{"compound": "M-phase (P21/c) HfO2 (-111) film with 6 layers of metal ions and vacuum on both sides", "system": "1 Hf of the second cation layer replaced by Mg, with 1 O vacancy, per 44 Å² cell, no adsorbates", "method": "r2SCAN on r2SCAN+rVV10 geometries", "remark": "the same calculation in r2SCAN+rVV10 missed its lab check", "segregation energy from the film's middle (negative if favorable) [eV per Mg]": -0.290}